Computed values

With HSE06, we obtain for oxygen interstitial close to the amorphous HfO2/amorphous In2O3 interface (at a depth of 5.0 Å in amorphous In2O3 from interface 2, bonded to 2 In + 1 O for q = +2 and to 3 In for q = -2) (remark: one site in one model; one charge is only metastable; the glass itself may hold the carrier; includes a wider rearrangement of the stack; the defect moves or rebonds away from this site; not converged with the cell's size; this method missed its lab check; includes rebonding) a ΔQ (0/-1) of 13.7 amu^½ Å.
Calculations on a vacancy of C next to a vacancy of C in C [Fd-3m] (net spin 1 μB at charge -1 and 0 μB at charge -2) with r²SCAN (remark: the spin is unsure; may be a broken-symmetry spin state) yield a ΔQ (-1/-2) of 0.32 amu^½ Å and a largest atomic displacement between the -1 and -2 charge states of 0.04 angstrom.
Calculations on carbon interstitial close to the amorphous Al2O3/amorphous InGaZn4O7 interface (1.8 Å into amorphous InGaZn4O7 from interface 1, bonded to 3 O at charge +4 and to 1 O + 2 Zn at charge 0) with HSE06 (remark: one site in one model; the glass itself may hold the carrier; not converged with the cell's size; its depth differs with its charge; this method missed its lab check; includes rebonding) yield a ΔQ (+4/+2) of 16.9 amu^½ Å.
With DD-r2SCAN, we obtain for a sodium-for-aluminum substitution (Na_Al) in sapphire (Al2O3) (total magnetization (μB): 2 for q = +2, 3 for q = +1, metastable minimum for q = +1) (remark: the spin is unsure) a ΔQ (+2/+1) of 3.21 amu^½ Å and a largest atomic displacement between the +2 and +1 charge states of 0.44 angstrom.